{"compound": "cubic GaP", "system": "Ge replacing Ga (GeGa), 1E20 defects/cc, defect charge +1, free-carrier scattering off", "method": "HSE06 (partly with r2SCAN force constants) + T-matrix and Boltzmann transport", "remark": "the same calculation in r2SCAN missed its lab check on dopants that give free carriers; the defect's scattering is probably a little low", "mean phonon-defect scattering rate at 0.5 THz (force-constant perturbation only) [ns⁻¹]": 0.00050, "mean phonon-defect scattering rate at 1 THz (force-constant perturbation only) [ns⁻¹]": 0.0084, "mean phonon-defect scattering rate at 1.5 THz (force-constant perturbation only) [ns⁻¹]": 0.048, "mean phonon-defect scattering rate at 2 THz (force-constant perturbation only) [ns⁻¹]": 0.26, "mean phonon-defect scattering rate at 3 THz (force-constant perturbation only) [ns⁻¹]": 6.7}
{"compound": "alpha-Al2O3", "space_group": "R-3c", "system": "interstitial Ni, charge +2, 2 unpaired electrons, no free-carrier scattering, 1e20 defects/cm³", "method": "PBEsol (partly with r2SCAN force constants) + T-matrix and Boltzmann transport", "remark": "the same calculation in r2SCAN missed its lab check on dopants that give free carriers; the defect's scattering is probably a little low; leaves out scattering by the defect's spin or reorientation", "mean phonon-defect scattering rate at 2 THz (force-constant perturbation only) [ns⁻¹]": 0.93, "mean phonon-defect scattering rate at 3 THz (force-constant perturbation only) [ns⁻¹]": 4.7, "mean phonon-defect scattering rate at 4 THz (force-constant perturbation only) [ns⁻¹]": 15, "mean phonon-defect scattering rate at 6 THz (force-constant perturbation only) [ns⁻¹]": 110, "mean phonon-defect scattering rate at 8 THz (force-constant perturbation only) [ns⁻¹]": 170, "mean phonon-defect scattering rate at 12 THz (force-constant perturbation only) [ns⁻¹]": 190}
{"compound": "diamond cubic Si", "system": "substitutional Nb (NbSi), 1 × 10^20 defects per cm^3, each with charge -1 and 2 unpaired electrons, no phonon scattering by free carriers", "method": "r2SCAN + T-matrix and Boltzmann transport", "remark": "this method missed its lab check on dopants that give free carriers; leaves out scattering by the defect's spin or reorientation", "mean phonon-defect scattering rate at 1 THz (force-constant perturbation only) [ns⁻¹]": 0.19, "mean phonon-defect scattering rate at 1.5 THz (force-constant perturbation only) [ns⁻¹]": 1.1, "mean phonon-defect scattering rate at 2 THz (force-constant perturbation only) [ns⁻¹]": 3.9, "mean phonon-defect scattering rate at 3 THz (force-constant perturbation only) [ns⁻¹]": 62, "mean phonon-defect scattering rate at 4 THz (force-constant perturbation only) [ns⁻¹]": 220, "mean phonon-defect scattering rate at 6 THz (force-constant perturbation only) [ns⁻¹]": 110}
{"compound": "4H-SiC", "system": "Nb replacing Si (NbSi), polytype 4H, cubic (k) Si site, charge state +1, N_def = 1E20 cm^-3, carrier scattering of phonons omitted", "method": "HSE06 (partly with r2SCAN force constants) + T-matrix and Boltzmann transport", "remark": "the same calculation in r2SCAN missed its lab check on dopants that give free carriers; the defect's scattering is probably a little low; from a small supercell, whose images affect the defect strongly", "mean phonon-defect scattering rate at 2 THz (force-constant perturbation only) [ns⁻¹]": 0.26, "mean phonon-defect scattering rate at 3 THz (force-constant perturbation only) [ns⁻¹]": 1.4, "mean phonon-defect scattering rate at 4 THz (force-constant perturbation only) [ns⁻¹]": 4.9, "mean phonon-defect scattering rate at 6 THz (force-constant perturbation only) [ns⁻¹]": 44, "mean phonon-defect scattering rate at 8 THz (force-constant perturbation only) [ns⁻¹]": 100, "mean phonon-defect scattering rate at 12 THz (force-constant perturbation only) [ns⁻¹]": 35}
{"compound": "zinc-blende GaAs", "space_group": "F-43m", "system": "H on As's site, charge -2, H relaxed off the site, like an interstitial beside a vacancy, no free-carrier scattering, 1e20 defects/cm³", "method": "r2SCAN + T-matrix and Boltzmann transport", "remark": "this method missed its lab check on dopants that give free carriers; the defect's scattering is probably a little low; rough, as an atom is too loosely held to be harmonic", "mean phonon-defect scattering rate at 0.5 THz (force-constant perturbation only) [ns⁻¹]": 4.3, "mean phonon-defect scattering rate at 1 THz (force-constant perturbation only) [ns⁻¹]": 39, "mean phonon-defect scattering rate at 1.5 THz (force-constant perturbation only) [ns⁻¹]": 100, "mean phonon-defect scattering rate at 2 THz (force-constant perturbation only) [ns⁻¹]": 82, "mean phonon-defect scattering rate at 3 THz (force-constant perturbation only) [ns⁻¹]": 100, "mean phonon-defect scattering rate at 4 THz (force-constant perturbation only) [ns⁻¹]": 160}
{"compound": "β-Ga2O3", "space_group": "C2/m", "system": "Na replacing Ga (NaGa), octahedral Ga position, defect charge -2, N_defect = 1 x 10^20 cm^-3, carrier scattering of phonons omitted", "method": "r2SCAN + T-matrix and Boltzmann transport", "remark": "this method missed its lab check on dopants that give free carriers; the defect's scattering is probably a little low; the longest shear waves are probably too slow", "mean phonon-defect scattering rate at 1 THz (force-constant perturbation only) [ns⁻¹]": 0.31}
{"compound": "β-Si3N4", "system": "Nb replacing Si (NbSi), 1E20 defects/cc, defect charge +1, free-carrier scattering off", "method": "r2SCAN + T-matrix and Boltzmann transport", "remark": "this method missed its lab check on dopants that give free carriers; the defect's scattering is probably a little low; this method makes the pure crystal's conductivity far too high", "mean phonon-defect scattering rate at 2 THz (force-constant perturbation only) [ns⁻¹]": 0.82, "mean phonon-defect scattering rate at 3 THz (force-constant perturbation only) [ns⁻¹]": 9.8, "mean phonon-defect scattering rate at 4 THz (force-constant perturbation only) [ns⁻¹]": 15, "mean phonon-defect scattering rate at 6 THz (force-constant perturbation only) [ns⁻¹]": 95, "mean phonon-defect scattering rate at 8 THz (force-constant perturbation only) [ns⁻¹]": 100, "mean phonon-defect scattering rate at 12 THz (force-constant perturbation only) [ns⁻¹]": 79}
{"compound": "zinc-blende GeSi", "space_group": "F-43m", "system": "Cu replacing Ge (CuGe), ordered structure, -1 charge state, defect concentration 1×10²⁰ cm⁻³, electron-phonon scattering neglected", "method": "r2SCAN + T-matrix and Boltzmann transport", "remark": "this method missed its lab check on dopants that give free carriers; rough, as its electronic state depends on the k-points; the real, disordered material conducts heat much less well; sensitive to a small gap between the defect's levels", "mean phonon-defect scattering rate at 0.5 THz (force-constant perturbation only) [ns⁻¹]": 0.27, "mean phonon-defect scattering rate at 1 THz (force-constant perturbation only) [ns⁻¹]": 7.3, "mean phonon-defect scattering rate at 1.5 THz (force-constant perturbation only) [ns⁻¹]": 120, "mean phonon-defect scattering rate at 2 THz (force-constant perturbation only) [ns⁻¹]": 220, "mean phonon-defect scattering rate at 3 THz (force-constant perturbation only) [ns⁻¹]": 84, "mean phonon-defect scattering rate at 4 THz (force-constant perturbation only) [ns⁻¹]": 68}
{"compound": "zinc-blende InP", "space_group": "F-43m", "system": "Mn replacing In (MnIn), 1 × 10^20 defects per cm^3, each with charge -1 and 5 unpaired electrons, no phonon scattering by free carriers", "method": "HSE06 (partly with r2SCAN force constants) + T-matrix and Boltzmann transport", "remark": "the same calculation in r2SCAN missed its lab check on dopants that give free carriers; the defect's scattering is probably a little low; leaves out scattering by the defect's spin or reorientation; the change in the bonds probably reaches beyond the atoms calculated", "mean phonon-defect scattering rate at 0.5 THz (force-constant perturbation only) [ns⁻¹]": 0.015, "mean phonon-defect scattering rate at 1 THz (force-constant perturbation only) [ns⁻¹]": 0.32, "mean phonon-defect scattering rate at 1.5 THz (force-constant perturbation only) [ns⁻¹]": 2.7, "mean phonon-defect scattering rate at 2 THz (force-constant perturbation only) [ns⁻¹]": 10, "mean phonon-defect scattering rate at 3 THz (force-constant perturbation only) [ns⁻¹]": 19}
{"compound": "MgO", "space_group": "Fm-3m", "system": "La replacing Mg (LaMg), 1E20 defects/cc, defect charge +1, free-carrier scattering off", "method": "r2SCAN + T-matrix and Boltzmann transport", "remark": "this method missed its lab check on dopants that give free carriers; the defect's scattering is probably a little low", "mean phonon-defect scattering rate at 2 THz (force-constant perturbation only) [ns⁻¹]": 0.37, "mean phonon-defect scattering rate at 3 THz (force-constant perturbation only) [ns⁻¹]": 2.5, "mean phonon-defect scattering rate at 4 THz (force-constant perturbation only) [ns⁻¹]": 11, "mean phonon-defect scattering rate at 6 THz (force-constant perturbation only) [ns⁻¹]": 160, "mean phonon-defect scattering rate at 8 THz (force-constant perturbation only) [ns⁻¹]": 180, "mean phonon-defect scattering rate at 12 THz (force-constant perturbation only) [ns⁻¹]": 240}
{"compound": "diamond-cubic Ge", "space_group": "Fd-3m", "system": "Li on Ge's site, charge -3, Li relaxed off the site, like an interstitial beside a vacancy, no free-carrier scattering, 1e20 defects/cm³", "method": "r2SCAN + T-matrix and Boltzmann transport", "remark": "this method missed its lab check on dopants that give free carriers; rough, as its electronic state depends on the k-points; rough, as an atom is too loosely held to be harmonic; sensitive to a small gap between the defect's levels", "mean phonon-defect scattering rate at 0.5 THz (force-constant perturbation only) [ns⁻¹]": 0.34, "mean phonon-defect scattering rate at 1 THz (force-constant perturbation only) [ns⁻¹]": 7.9, "mean phonon-defect scattering rate at 1.5 THz (force-constant perturbation only) [ns⁻¹]": 87, "mean phonon-defect scattering rate at 2 THz (force-constant perturbation only) [ns⁻¹]": 120, "mean phonon-defect scattering rate at 3 THz (force-constant perturbation only) [ns⁻¹]": 100, "mean phonon-defect scattering rate at 4 THz (force-constant perturbation only) [ns⁻¹]": 150}
{"compound": "rutile SnO2", "space_group": "P42/mnm", "system": "Ge on Sn's site, neutral, 1e20 defects/cm³", "method": "HSE06 (partly with r2SCAN force constants) + T-matrix and Boltzmann transport", "remark": "the same calculation in r2SCAN missed its lab check", "mean phonon-defect scattering rate at 1.5 THz (force-constant perturbation only) [ns⁻¹]": 0.15, "mean phonon-defect scattering rate at 2 THz (force-constant perturbation only) [ns⁻¹]": 0.47, "mean phonon-defect scattering rate at 3 THz (force-constant perturbation only) [ns⁻¹]": 3.3, "mean phonon-defect scattering rate at 4 THz (force-constant perturbation only) [ns⁻¹]": 14, "mean phonon-defect scattering rate at 6 THz (force-constant perturbation only) [ns⁻¹]": 26, "mean phonon-defect scattering rate at 8 THz (force-constant perturbation only) [ns⁻¹]": 59}
{"compound": "monoclinic HfO2", "system": "Fe in an interstitial position (Fe_i), 1 × 10^20 defects per cm^3, each with charge +3 and 3 unpaired electrons, no phonon scattering by free carriers", "method": "r2SCAN + T-matrix and Boltzmann transport", "remark": "this method missed its lab check on dopants that give free carriers; the defect's scattering is probably a little low; leaves out scattering by the defect's spin or reorientation; the host's anharmonic force constants fit less well than usual", "mean phonon-defect scattering rate at 1.5 THz (force-constant perturbation only) [ns⁻¹]": 7.0, "mean phonon-defect scattering rate at 2 THz (force-constant perturbation only) [ns⁻¹]": 21, "mean phonon-defect scattering rate at 3 THz (force-constant perturbation only) [ns⁻¹]": 69, "mean phonon-defect scattering rate at 4 THz (force-constant perturbation only) [ns⁻¹]": 100, "mean phonon-defect scattering rate at 6 THz (force-constant perturbation only) [ns⁻¹]": 130, "mean phonon-defect scattering rate at 8 THz (force-constant perturbation only) [ns⁻¹]": 110}
{"compound": "c-In2O3", "system": "La replacing In (LaIn), C2 site of the In sublattice, no net charge, 1x10^20 defects per cm^3", "method": "PBEsol (partly with r2SCAN force constants) + T-matrix and Boltzmann transport", "remark": "the same calculation in r2SCAN missed its lab check", "mean phonon-defect scattering rate at 0.5 THz (force-constant perturbation only) [ns⁻¹]": 0.021, "mean phonon-defect scattering rate at 1 THz (force-constant perturbation only) [ns⁻¹]": 0.35, "mean phonon-defect scattering rate at 1.5 THz (force-constant perturbation only) [ns⁻¹]": 2.5, "mean phonon-defect scattering rate at 2 THz (force-constant perturbation only) [ns⁻¹]": 20, "mean phonon-defect scattering rate at 3 THz (force-constant perturbation only) [ns⁻¹]": 37, "mean phonon-defect scattering rate at 4 THz (force-constant perturbation only) [ns⁻¹]": 24}
{"compound": "ZnInGaO4", "space_group": "R3m", "system": "Be replacing Zn (BeZn), ordered host, 1×10²⁰ defects per cm³ in charge state 0", "method": "HSE06 (partly with r2SCAN force constants) + T-matrix and Boltzmann transport", "remark": "the same calculation in r2SCAN missed its lab check; the real, disordered material conducts heat much less well", "mean phonon-defect scattering rate at 0.5 THz (force-constant perturbation only) [ns⁻¹]": 0.012, "mean phonon-defect scattering rate at 1 THz (force-constant perturbation only) [ns⁻¹]": 0.13, "mean phonon-defect scattering rate at 1.5 THz (force-constant perturbation only) [ns⁻¹]": 0.61, "mean phonon-defect scattering rate at 2 THz (force-constant perturbation only) [ns⁻¹]": 1.5, "mean phonon-defect scattering rate at 3 THz (force-constant perturbation only) [ns⁻¹]": 33, "mean phonon-defect scattering rate at 4 THz (force-constant perturbation only) [ns⁻¹]": 39}
{"compound": "AlSb", "space_group": "F-43m", "system": "H in an interstitial position (H_i), 1E20 defects/cc, defect charge -1, free-carrier scattering off", "method": "HSE06 (partly with r2SCAN force constants) + T-matrix and Boltzmann transport", "remark": "the same calculation in r2SCAN missed its lab check on dopants that give free carriers; the defect's scattering is probably a little low; rough, as an atom is too loosely held to be harmonic", "mean phonon-defect scattering rate at 0.5 THz (force-constant perturbation only) [ns⁻¹]": 0.039, "mean phonon-defect scattering rate at 1 THz (force-constant perturbation only) [ns⁻¹]": 0.89, "mean phonon-defect scattering rate at 1.5 THz (force-constant perturbation only) [ns⁻¹]": 22, "mean phonon-defect scattering rate at 2 THz (force-constant perturbation only) [ns⁻¹]": 46, "mean phonon-defect scattering rate at 3 THz (force-constant perturbation only) [ns⁻¹]": 55}
{"compound": "C", "space_group": "Fd-3m", "system": "H on C's site, neutral, 1 unpaired electron, H relaxed off the site, 1e20 defects/cm³", "method": "r2SCAN + T-matrix and Boltzmann transport", "remark": "this method missed its lab check; leaves out scattering by the defect's spin or reorientation", "mean phonon-defect scattering rate at 4 THz (force-constant perturbation only) [ns⁻¹]": 0.57, "mean phonon-defect scattering rate at 6 THz (force-constant perturbation only) [ns⁻¹]": 3.7, "mean phonon-defect scattering rate at 8 THz (force-constant perturbation only) [ns⁻¹]": 39, "mean phonon-defect scattering rate at 12 THz (force-constant perturbation only) [ns⁻¹]": 100, "mean phonon-defect scattering rate at 16 THz (force-constant perturbation only) [ns⁻¹]": 160, "mean phonon-defect scattering rate at 24 THz (force-constant perturbation only) [ns⁻¹]": 100}
{"compound": "zinc-blende AlAs", "space_group": "F-43m", "system": "Si on As's site, charge -1, no free-carrier scattering, 1e20 defects/cm³", "method": "PBEsol (partly with r2SCAN force constants) + T-matrix and Boltzmann transport", "remark": "the same calculation in r2SCAN missed its lab check on dopants that give free carriers; the defect's scattering is probably a little low", "mean phonon-defect scattering rate at 0.5 THz (force-constant perturbation only) [ns⁻¹]": 0.0026, "mean phonon-defect scattering rate at 1 THz (force-constant perturbation only) [ns⁻¹]": 0.047, "mean phonon-defect scattering rate at 1.5 THz (force-constant perturbation only) [ns⁻¹]": 0.29, "mean phonon-defect scattering rate at 2 THz (force-constant perturbation only) [ns⁻¹]": 3.1, "mean phonon-defect scattering rate at 3 THz (force-constant perturbation only) [ns⁻¹]": 19, "mean phonon-defect scattering rate at 4 THz (force-constant perturbation only) [ns⁻¹]": 16}
{"compound": "monoclinic ZrO2", "system": "H in an interstitial position (H_i), 1E20 defects/cc, defect charge +1, free-carrier scattering off", "method": "r2SCAN + T-matrix and Boltzmann transport", "remark": "this method missed its lab check on dopants that give free carriers; the defect's scattering is probably a little low; the host's anharmonic force constants fit less well than usual", "mean phonon-defect scattering rate at 1.5 THz (force-constant perturbation only) [ns⁻¹]": 0.34, "mean phonon-defect scattering rate at 2 THz (force-constant perturbation only) [ns⁻¹]": 0.95, "mean phonon-defect scattering rate at 3 THz (force-constant perturbation only) [ns⁻¹]": 6.5, "mean phonon-defect scattering rate at 4 THz (force-constant perturbation only) [ns⁻¹]": 24, "mean phonon-defect scattering rate at 6 THz (force-constant perturbation only) [ns⁻¹]": 41, "mean phonon-defect scattering rate at 8 THz (force-constant perturbation only) [ns⁻¹]": 57}
{"compound": "cubic BAs", "system": "O replacing As (OAs), q = +1, O relaxed off-site, no electron–phonon scattering, defect density 1e20 cm⁻³", "method": "r2SCAN + T-matrix and Boltzmann transport", "remark": "this method missed its lab check on dopants that give free carriers", "mean phonon-defect scattering rate at 1.5 THz (force-constant perturbation only) [ns⁻¹]": 1.3, "mean phonon-defect scattering rate at 2 THz (force-constant perturbation only) [ns⁻¹]": 5.1, "mean phonon-defect scattering rate at 3 THz (force-constant perturbation only) [ns⁻¹]": 120, "mean phonon-defect scattering rate at 4 THz (force-constant perturbation only) [ns⁻¹]": 120, "mean phonon-defect scattering rate at 6 THz (force-constant perturbation only) [ns⁻¹]": 85, "mean phonon-defect scattering rate at 8 THz (force-constant perturbation only) [ns⁻¹]": 88}
{"compound": "zinc-blende BP", "space_group": "F-43m", "system": "As in an interstitial position (As_i), 1E20 defects/cc, defect charge -1, free-carrier scattering off", "method": "HSE06 (partly with r2SCAN force constants) + T-matrix and Boltzmann transport", "remark": "the same calculation in r2SCAN missed its lab check on dopants that give free carriers; from a small supercell, whose images affect the defect strongly", "mean phonon-defect scattering rate at 1.5 THz (force-constant perturbation only) [ns⁻¹]": 0.099, "mean phonon-defect scattering rate at 2 THz (force-constant perturbation only) [ns⁻¹]": 0.32, "mean phonon-defect scattering rate at 3 THz (force-constant perturbation only) [ns⁻¹]": 1.9, "mean phonon-defect scattering rate at 4 THz (force-constant perturbation only) [ns⁻¹]": 8.3, "mean phonon-defect scattering rate at 6 THz (force-constant perturbation only) [ns⁻¹]": 110, "mean phonon-defect scattering rate at 8 THz (force-constant perturbation only) [ns⁻¹]": 130}
{"compound": "zinc-blende AlP", "space_group": "F-43m", "system": "Sb replacing P (SbP), N_defect = 1E+20 cm-3, zero defect charge", "method": "HSE06 (partly with r2SCAN force constants) + T-matrix and Boltzmann transport", "remark": "the same calculation in r2SCAN missed its lab check", "mean phonon-defect scattering rate at 1 THz (force-constant perturbation only) [ns⁻¹]": 0.011, "mean phonon-defect scattering rate at 1.5 THz (force-constant perturbation only) [ns⁻¹]": 0.071, "mean phonon-defect scattering rate at 2 THz (force-constant perturbation only) [ns⁻¹]": 0.32, "mean phonon-defect scattering rate at 3 THz (force-constant perturbation only) [ns⁻¹]": 4.3, "mean phonon-defect scattering rate at 4 THz (force-constant perturbation only) [ns⁻¹]": 30, "mean phonon-defect scattering rate at 6 THz (force-constant perturbation only) [ns⁻¹]": 28}
{"compound": "zincite (ZnO)", "system": "Cd replacing Zn (CdZn), N_defect = 1E+20 cm-3, zero defect charge", "method": "r2SCAN + T-matrix and Boltzmann transport", "remark": "this method missed its lab check; the longest shear waves are probably too slow", "mean phonon-defect scattering rate at 0.5 THz (force-constant perturbation only) [ns⁻¹]": 0.019, "mean phonon-defect scattering rate at 1 THz (force-constant perturbation only) [ns⁻¹]": 0.26}
{"compound": "wurtzite GaN", "space_group": "P63mc", "system": "As on N's site, neutral, 1e20 defects/cm³", "method": "PBEsol (partly with r2SCAN force constants) + T-matrix and Boltzmann transport", "remark": "the same calculation in r2SCAN missed its lab check", "mean phonon-defect scattering rate at 1 THz (force-constant perturbation only) [ns⁻¹]": 0.041, "mean phonon-defect scattering rate at 1.5 THz (force-constant perturbation only) [ns⁻¹]": 0.23, "mean phonon-defect scattering rate at 2 THz (force-constant perturbation only) [ns⁻¹]": 0.92, "mean phonon-defect scattering rate at 3 THz (force-constant perturbation only) [ns⁻¹]": 11, "mean phonon-defect scattering rate at 4 THz (force-constant perturbation only) [ns⁻¹]": 80, "mean phonon-defect scattering rate at 6 THz (force-constant perturbation only) [ns⁻¹]": 48}
{"compound": "BN", "space_group": "F-43m", "system": "interstitial H, neutral, 1 unpaired electron, 1e20 defects/cm³", "method": "PBEsol (partly with r2SCAN force constants) + T-matrix and Boltzmann transport", "remark": "the same calculation in r2SCAN missed its lab check; leaves out scattering by the defect's spin or reorientation; from a small supercell, whose images affect the defect strongly", "mean phonon-defect scattering rate at 3 THz (force-constant perturbation only) [ns⁻¹]": 0.046, "mean phonon-defect scattering rate at 4 THz (force-constant perturbation only) [ns⁻¹]": 0.16, "mean phonon-defect scattering rate at 6 THz (force-constant perturbation only) [ns⁻¹]": 0.97, "mean phonon-defect scattering rate at 8 THz (force-constant perturbation only) [ns⁻¹]": 4.0, "mean phonon-defect scattering rate at 12 THz (force-constant perturbation only) [ns⁻¹]": 69, "mean phonon-defect scattering rate at 16 THz (force-constant perturbation only) [ns⁻¹]": 74}
{"compound": "wurtzite AlN", "space_group": "P63mc", "system": "Pt replacing Al (PtAl), neutral charge state, spin moment 3 μ_B, defect density 1×10²⁰ cm⁻³", "method": "r2SCAN + T-matrix and Boltzmann transport", "remark": "this method missed its lab check; leaves out scattering by the defect's spin or reorientation", "mean phonon-defect scattering rate at 2 THz (force-constant perturbation only) [ns⁻¹]": 0.36, "mean phonon-defect scattering rate at 3 THz (force-constant perturbation only) [ns⁻¹]": 2.5, "mean phonon-defect scattering rate at 4 THz (force-constant perturbation only) [ns⁻¹]": 16, "mean phonon-defect scattering rate at 6 THz (force-constant perturbation only) [ns⁻¹]": 170, "mean phonon-defect scattering rate at 8 THz (force-constant perturbation only) [ns⁻¹]": 92, "mean phonon-defect scattering rate at 12 THz (force-constant perturbation only) [ns⁻¹]": 83}